First-principles data

rev-vdW-DF2 gives the band of the bend of CH bonded to two C (mixed with the skeletal bend at C bonded to two C and Si; the 7th highest in wavenumber of 8 such; one mode per cell) at the reacting site after the step O-H* + SiPh(OMe)3 → O-SiPh(OMe)2* + MeOH on α-cristobalite SiO2(101) with a single-silanol density of 4.9 nm⁻² (in-plane cell area of 1.6 nm²) (remark: such values missed their lab check in r2SCAN+rVV10; the product may have lower forms) a harmonic vibrational wavenumber ν̃ of 731 1/cm.